Calculated properties

## gaseous AlFCl2, name: dichlorofluoroaluminium
PBE0-D3(BJ)//ωB97X-D3(BJ) results
remark: not checked against measurements
VEA: 0.23 eV
EA (adiabatic): 1.33 eV
E(neutral) − E(anion) at the anion's equilibrium geometry: 2.58 eV

## breaking of the Si-N bond in a cluster model of SiCN, Si(CH₃)(NH₂)₂-NHSiH₃, on reaction with F⁻ in the aqueous phase, 3 further explicit waters, etchant at 1 mol/L, associative path
LC-ωPBE-D3(BJ)/SMD//B3LYP-D4 results
remark: this method missed its lab check
relative Gibbs energy of the pre-reactive complex (25 °C, separated reactants as zero): 27.2 kJ mol⁻¹
relative Gibbs energy of TS1 (Si-F formation, 25 °C, separated reactants taken as zero): 75.1 kJ mol⁻¹
relative free energy ΔG of the adduct IM1 at 25 °C (separated reactants taken as zero): 66.6 kJ mol⁻¹
relative free energy of the second transition structure (H transfer) at 25 °C, with the sum of the isolated reactants set to zero: 94.3 kJ mol⁻¹
free energy of intermediate 2 (an adduct) with respect to the isolated reactants at 25 °C: 85.2 kJ mol⁻¹
relative Gibbs energy of the post-reaction complex (25 °C, separated reactants as zero): 65.6 kJ mol⁻¹